Computed values

GGA-PBEsol predicts that Cd₂HfTiO₆ in R3 has a ΔH_f of -2.46 eV per atom.
CHGNet 0.3.0 (machine-learned potential) gives ilmenite-type LN a bulk elastic modulus of 66 GPa. When LiNbO3 (trigonal, R3c) is measured, the bulk modulus is 114.9 GPa (single crystal, 293 K, Hill average of single-crystal constants, adiabatic, resonance).